Crystal & Case & Theory & Remark & Shortest bond from adsorbate Mo to surface Ga [Å] & Shortest bond from adsorbate O to surface Ga [Å] & Shortest bond from adsorbate C to surface O [Å] & Largest Δd(Mo-C) on adsorption [Å] & Largest Δd(C-O) on adsorption [Å] \\
\hline
Mo(CO)6 adsorbed on bare β-Ga2O3(010) & coverage 0.73 per nm², intact & r²SCAN+rVV10 & the surface is metastable, as it has a lower form & 2.73 & 1.98 & 1.34 & 0.200 & 0.111 \\